Simulation summary

Cu2AuMg (space group I-4m2, No. 119) by PET-OMAD-S (machine-learned potential) => Hill-averaged shear modulus GH 37.50 GPa, Hill-averaged Young's modulus 101.6 GPa, stiffness matrix element C11 135.1 GPa, stiffness matrix element C12 112.4 GPa, stiffness matrix element C13 99.18 GPa, stiffness matrix element C33 159.6 GPa
indium niobate (space group Cmcm, No. 63) by r2SCAN => Hill-averaged shear modulus GH 36.37 GPa, Hill-averaged Young's modulus 93.99 GPa, Hill-averaged Poisson ratio 0.292, longitudinal sound speed in the polycrystalline material 4.941 km s⁻¹, transverse wave speed cT in a polycrystalline solid 2.677 km s⁻¹